DFT results

| formula | space group | theory | electronic DOS in a window of about ±0.4 eV centered on the Fermi energy [states/eV per atom] |
|---|---|---|---|
| Ag8As (silver arsenide) | I4/mmm, No. 139 | r²SCAN | 0.282 |